Computed values

Sn₂Al₃CoSc₃ (space group P6̄2m, No. 189); r²SCAN; wavelength (dip in reflectance): 660 nm; reflectance (dip in reflectance): 47 %
PuAgRbS₃ (space group Cmcm, No. 63); r2SCAN+rVV10; volume: 25.5 Å³/atom
Ag₃Pd₂Sr₂ (space group C2/m, No. 12); r²SCAN; volume: 22.6 Å³/atom
LiH₂PO₃ (lithium dihydrogen phosphite) (space group Pna2₁, No. 33); r²SCAN; field gradient Vzz (Li): 0.093 ×10²¹ V/m²; field gradient's asymmetry (Li): 0.21; quadrupole coupling size (Li): 0.090 MHz; highest NQR line (Li): 0.045 MHz; field gradient Vzz (P): 4.61 ×10²¹ V/m²; field gradient's asymmetry (P): 0.28
InZn₈Cu₄ (space group I4/mmm, No. 139); r²SCAN; mean Bader basin volume (Cu): 13.1 Å³; mean Bader basin volume (Zn): 13.9 Å³; mean Bader basin volume (In): 20.5 Å³
AuPt₈Sr₃ (space group R3m, No. 160); r²SCAN; unscreened plasma energy of free electrons: 4.05 eV; least unscreened plasma energy over polarisations: 3.93 eV; lowest plasmon: 23.42 eV; plasmonic quality −ε1/ε2 at 633 nm: 0.27; sunlight absorbed by an opaque piece: 40 %; daylight through a 10 nm film: 25 %
Ba4CaCu2V4F28 (space group C2); r2SCAN+U; electrons per atom (filled shells, F 2p): 5.7; band centre from the valence band top (filled shells, F 2p): -4.78 eV
LaGaSe2 (space group C2); r2SCAN+rVV10; elastic constant (C44): 37.2 GPa; elastic constant (C55): 36.9 GPa; elastic constant (C66): 26.9 GPa; elastic constant (C15): -1.8 GPa; elastic constant (C25): -2.4 GPa; elastic constant (C35): -3.4 GPa
Ir₃Rh₃Zr₂ (space group Pmmm, No. 47); r²SCAN; electrons per atom (filled shells, Zr 4d): 3.0; band centre from the Fermi level (filled shells, Zr 4d): -3.05 eV; electrons per atom (filled shells, Rh 4d): 8.2; band centre from the Fermi level (filled shells, Rh 4d): -2.68 eV; electrons per atom (filled shells, Ir 5d): 7.9; band centre from the Fermi level (filled shells, Ir 5d): -2.93 eV
ordered YRh₂Sn₀.₅Ge₁.₅ (space group P4̄m2, No. 115); r²SCAN; electrons per atom (filled shells, Sn 5p): 2.6; band centre from the Fermi level (filled shells, Sn 5p): -3.78 eV; electrons per atom (filled shells, Ge 4s): 1.3; band centre from the Fermi level (filled shells, Ge 4s): -9.36 eV; electrons per atom (filled shells, Ge 4p): 2.8; band centre from the Fermi level (filled shells, Ge 4p): -3.67 eV
CrVHf (space group Imma, No. 74); r²SCAN; log moment slope with log volume: 4.55; hydrostatic bulk modulus: 103 GPa
SnCsAs (space group C2/m, No. 12); r2SCAN+rVV10; distance to the next valence band: 0.78 eV
Zn₃Rh₄La₂ (space group Cmce, No. 64); r²SCAN; plasma frequency: 2.33 eV; rms Fermi velocity: 3.01 ×10⁵ m/s; resistivity times mean free path: 29.6 ×10⁻¹⁶ Ω m²; lowest plasma frequency: 2.11 eV; highest plasma frequency: 2.47 eV; resistivity times mean free path along best axis: 27.0 ×10⁻¹⁶ Ω m²
UTeBr (space group Pmmn, No. 59); r2SCAN+rVV10; nearest neighbours (U–Br): 2.93 Å; nearest neighbours (U–Te): 3.14 Å
PdIr₂Ti (space group P4/mmm, No. 123); r²SCAN; volume: 14.4 Å³/atom
HfMgSc₂ (space group P4/mmm, No. 123); r²SCAN; electrons per atom (filled shells, Sc 3d): 1.9; band centre from the Fermi level (filled shells, Sc 3d): -1.05 eV; electrons per atom (filled shells, Hf 5d): 3.2; band centre from the Fermi level (filled shells, Hf 5d): -1.15 eV
ordered CoGa₀.₅Al₀.₅ (space group P4/mmm, No. 123); r²SCAN; volume: 11.5 Å³/atom
Mg₉LaBa₂ (space group R3̄m, No. 166); r²SCAN; quadrupole coupling size (La): 9.74 MHz; highest NQR line (La): 2.09 MHz
ZnMnO3 (space group C2/m); r2SCAN+U; volume: 10.2 Å³/atom
ordered Sr₀.₅Ca₀.₅SnO₃ (space group Pmn2₁, No. 31); r²SCAN; mean Bader basin volume (Sr): 15.5 Å³; mean Bader basin volume (Ca): 11.9 Å³; mean Bader basin volume (Sn): 9.7 Å³; mean Bader basin volume (O): 13.6 Å³
Al₄Fe₇Ge₆ (space group Im3̄m, No. 229); r²SCAN; bulk modulus: 137 GPa
ZnMgBa (space group C2/m, No. 12); r²SCAN; bulk modulus: 24 GPa
Ca6Au5Sb (space group Immm); r²SCAN; reflectance (450 nm): 41 %; reflectance (550 nm): 58 %; reflectance (633 nm): 55 %; reflectance (650 nm): 55 %
ZnLa₂Ca (space group P4mm, No. 99); r²SCAN; volume: 32.4 Å³/atom